ordered Zr<sub>0.5</sub>Ti<sub>0.5</sub>PdCuAl [P-4m2]
functional: DFT (LDA)
density of states within about 0.2 eV of the Fermi energy: 0.470 states/eV per atom

C₁₂H₈Br₂AuN₄ [No. 2]
functional: DFT-HSE06
remark: doubtful: the average over energy may be far from the value at the Fermi level itself, and can even change the other way
density of states within about 0.4 eV of the Fermi energy: 0.104 states/eV per atom